DFT results

Crystal & Space group & Case & Theory & Frequency below which heat is carried (50%) [cm-1] & Frequency below which heat is carried (90%) [cm-1] \\
\hline
strontium manganese nitride (Sr$_{2}$MnN$_{3}$) & No. 64 & temp. 600 K & DFT (r2SCAN) & 61 & 409 \\
MgCO$_{3}$ & No. 150 & temp. 300 K & DFT (r2SCAN) & 128 & 239 \\